First-principles data

Task: estimate the DFT-r2SCAN result for Ir (space group Fm-3m) (compressed along the [100] axis, cell otherwise free to relax) (remark: past the first instability in r2SCAN).
Answer: d(Ir–Ir) of the most stretched bond at a compressive strain of 10% 2.822 Å, d(Ir–Ir) of the most stretched bond at a compressive strain of 12% 2.852 Å, d(Ir–Ir) of the most stretched bond at a compressive strain of 14% 2.890 Å, d(Ir–Ir) of the most stretched bond at a compressive strain of 15% 2.911 Å and d(Ir–Ir) of the most stretched bond at a compressive strain of 16% 2.937 Å